Calculations on the interface between a-Si₀.₅Ti₀.₅O₁.₇₁N₀.₁₉ and 4H-SiC with DFT-r2SCAN (remark: a learned potential made the glass) yield an insulator density of 2.63 g/cm³ and an insulator's optical permittivity of 3.25. Calculations on the interface between a-Mg₀.₈Nd₀.₂O₁.₁ and 4H-SiC with DFT-r2SCAN (remark: a learned potential made the glass) yield an insulator density of 4.10 g/cm³ and an insulator's optical permittivity of 3.27. Calculations on the interface between a-Sc₀.₆Al₀.₄O₁.₅ and GaN with DFT-r2SCAN (remark: a learned potential made the glass) yield an insulator density of 3.34 g/cm³ and an insulator's optical permittivity of 3.52. Calculations on the interface between a-Al₀.₈Ti₀.₂O₁.₆ and GaN with DFT-r2SCAN (remark: a learned potential made the glass) yield an insulator density of 3.04 g/cm³ and an insulator's optical permittivity of 3.06. With DFT-r2SCAN, we obtain for the interface between a-Ti₀.₈Nb₀.₂O₂.₁ and 4H-SiC (remark: a learned potential made the glass) an insulator density of 3.52 g/cm³ and an insulator's optical permittivity of 4.63. Calculations on the interface between a-Si₀.₆Al₀.₄O₁.₈ and GaN with DFT-r2SCAN (remark: a learned potential made the glass) yield an insulator density of 2.33 g/cm³ and an insulator's optical permittivity of 2.23. Calculations on the interface between a-Al₀.₉Ho₀.₁O₀.₉₁N₀.₃₉ and GaN with DFT-r2SCAN (remark: a learned potential made the glass) yield an insulator density of 3.69 g/cm³ and an insulator's optical permittivity of 3.32. Calculations on the interface between a-TaYO₄ and GaN with DFT-r2SCAN (remark: a learned potential made the glass) yield an insulator density of 6.55 g/cm³ and an insulator's optical permittivity of 3.91.